Computed values

Task: estimate the harmonic transition-state theory on optB88-vdW//rev-vdW-DF2 result for IrH(CO)3(a) → IrH(CO)2(a) + CO(a) on the iridium (111) surface (remark: the same calculation in rev-vdW-DF2 missed its lab check on barriers).
Answer: log10 of the rate constant of the forward reaction in s⁻¹ at 200 °C 12.8, log10 of the rate constant of the forward reaction in s⁻¹ at 300 °C 12.8, log10 of the rate constant of the forward reaction in s⁻¹ at 400 °C 12.8 and log10 of the reverse reaction rate per site in s⁻¹ at unit coverages and 300 °C 8.0